With r2SCAN+rVV10, we obtain for SrMg2Bi2 (P-3m1) a density of 5.82 g/cm³, a formation energy ΔEcp relative to the most competing phases of -105 meV/atom and an atomisation energy per atom of 2.89 eV/atom. Calculations on TlLaSnCl6 (P3) with r2SCAN+rVV10 yield a density of 4.78 g/cm³, a formation energy ΔEcp relative to the most competing phases of 6 meV/atom and an atomisation energy per atom of 3.95 eV/atom. With PBEsol, we obtain for Sc2Rh4IrP2 (P4/mmm) a density of 9.55 g/cm³ and a DOS at EF of 0.45 per eV per atom. When V2O5 (orthorhombic, Pmmn) is measured, the cohesive energy is 3802 kJ/mol (atomization energy at 0 K). When V2O5 (rhombic, Pmmn) is measured, the density is 3.357 g/cm³ (291 K). With r2SCAN+rVV10, we obtain for vanadium(V) oxide (P321) a density of 2.49 g/cm³ and an atomisation energy per atom of 5.85 eV/atom.